Calculated properties

We ran PET-OMat-S (machine-learned potential) on orthorhombic WCo7 in #25 (biaxial ε_∥ = +1%, (100) plane) and found that its strain energy E_s is 2.368 meV atom⁻¹ and its ⟨σ_∥⟩ (tension positive) is 3.323 GPa.
When Pt5Ni3Ge2Si6 in Pm (+2.25% uniaxial strain along [100], other dimensions held) is calculated with PET-OMat-S (machine-learned potential), the strain energy E_s is 5.848 meV atom⁻¹ and the uniaxial normal stress (compression negative) is 5.513 GPa.
We ran PBEsol on trigonal ZnCd5Te6 in #157 (biaxial ε_∥ = +2%, (0001) plane) and found that its strain energy E_s is 6.088 meV atom⁻¹ and its ⟨σ_∥⟩ (tension positive) is 1.457 GPa.
When Ag2PbGeTe4 in Ama2 (-2.4% biaxial strain in the (001) plane, other dimensions held) is calculated with PET-OMat-S (machine-learned potential), the strain energy E_s is 6.503 meV atom⁻¹ and the ⟨σ_∥⟩ (tension positive) is -1.372 GPa.
We ran PBEsol on tetragonal ordered LiTa0.5Nb0.5O3 in #107 (biaxial ε_∥ = +1.5%, (001) plane) and found that its strain energy E_s is 5.020 meV atom⁻¹ and its ⟨σ_∥⟩ (tension positive) is 4.382 GPa.
When Cd6S2Se3Te in P31m (+2.4% uniaxial strain along [0001]) is calculated with Stillinger-Weber (force field), the strain energy E_s is 4.353 meV atom⁻¹ and the uniaxial normal stress (compression negative) is 2.108 GPa.
When C15 NbCo2 in Fd-3m (+3% biaxial strain in the (001) plane, other dimensions held) is calculated with PET-OMat-S (machine-learned potential), the strain energy E_s is 30.05 meV atom⁻¹ and the ⟨σ_∥⟩ (tension positive) is 12.27 GPa.
We ran PET-OMat-S (machine-learned potential) on beta-SrSi2 in #141 (biaxial ε_∥ = +3%, (110) plane) and found that its strain energy E_s is 15.31 meV atom⁻¹ and its ⟨σ_∥⟩ (tension positive) is 3.477 GPa.
When Sn3S2Se in P-3m1 (+0.5% uniaxial strain along [11-20]) is calculated with r2SCAN, the strain energy E_s is 0.122 meV atom⁻¹ and the uniaxial normal stress (compression negative) is 0.322 GPa.
When trigonal ordered ZnS0.875Te0.125 in #156 (+1.2% strain applied along the [11-20] axis) is calculated with PBEsol, the strain energy E_s is 0.729 meV atom⁻¹ and the uniaxial normal stress (compression negative) is 1.060 GPa.
We ran vdW-DF-cx on InGaZnO4 in R3m (+0.8% biaxial strain in the (0001) plane) and found that its strain energy E_s is 1.199 meV atom⁻¹ and its ⟨σ_∥⟩ (tension positive) is 1.993 GPa.
When 413 MAX phase Ti4AlN3 (-1.5% strain applied along the [0001] axis) is calculated with PBEsol, the strain energy E_s is 2.599 meV atom⁻¹ and the uniaxial normal stress (compression negative) is -5.049 GPa.